## MoSi2-type Au2Al (I4/mmm, #139), -3% uniaxial strain along [001], other dimensions held
PBEsol results
lowest optical phonon at the zone centre (negative if imaginary): 106.5 cm⁻¹

## PtIn2 (Fm-3m), at 1 GPa
SevenNet-0 (machine-learned potential) results
lowest optical phonon at the zone centre (negative if imaginary): 110.3 cm⁻¹

## tetragonal Sr2ZrSnO6 (I4/m, #87)
MACE-MPA-0+D3(BJ) (machine-learned potential) results
lowest optical phonon at the zone centre (negative if imaginary): -80.15 cm⁻¹

## cubic MgCdIn4S8 (F-43m, #216)
PET-OMAD-S (machine-learned potential) results
lowest optical phonon at the zone centre (negative if imaginary): 51.29 cm⁻¹

## rhombohedral AlSc3O6 (R3, #146)
MACE-MPA-0 (machine-learned potential) results
lowest optical phonon at the zone centre (negative if imaginary): 202.7 cm⁻¹

## t-tellurium, +0.75% uniaxial strain along [11-20]
PBE+D3(BJ) results
lowest optical phonon at the zone centre (negative if imaginary): 78.25 cm⁻¹

## cubic SiTi (Fm-3m, #225), -1.5% biaxial strain in the (001) plane
PBEsol results
lowest optical phonon at the zone centre (negative if imaginary): 400.1 cm⁻¹

## trigonal sulfur (P3_221, #154)
PBE results
lowest optical phonon at the zone centre (negative if imaginary): 47.95 cm⁻¹

## tetragonal RbK2Mn2F7 (I4/mmm, #139), +1.5% biaxial strain in the (001) plane, other dimensions held
r2SCAN results
remark: not the ground state
lowest optical phonon at the zone centre (negative if imaginary): 59.96 cm⁻¹

## monoclinic YAlN2 (C2/m, #12)
PET-MAD-S 1.6 (machine-learned potential) results
lowest optical phonon at the zone centre (negative if imaginary): -102.4 cm⁻¹

## CdI2-type rhodium ditelluride, +2.4% biaxial strain in the (0001) plane
PBE results
lowest optical phonon at the zone centre (negative if imaginary): 97.79 cm⁻¹

## monoclinic Na2SnCSbO7 (P2_1/m, #11)
MACE-MPA-0 (machine-learned potential) results
lowest optical phonon at the zone centre (negative if imaginary): -47.16 cm⁻¹

## rhombohedral K4Cl3Br (R-3m, #166), +1% biaxial strain in the (0001) plane
PBEsol results
lowest optical phonon at the zone centre (negative if imaginary): 50.60 cm⁻¹
mean electronic relative permittivity: 2.438

## orthorhombic GeSi7 (Amm2, #38), at 3 GPa
PBEsol results
lowest optical phonon at the zone centre (negative if imaginary): 79.49 cm⁻¹

## Ga2AlAs3 (Imm2), +2% biaxial strain in the (001) plane, other dimensions held
GFN1-xTB (tight binding) results
lowest optical phonon at the zone centre (negative if imaginary): 64.54 cm⁻¹

## C15 HfZn2
PBEsol results
lowest optical phonon at the zone centre (negative if imaginary): 91.86 cm⁻¹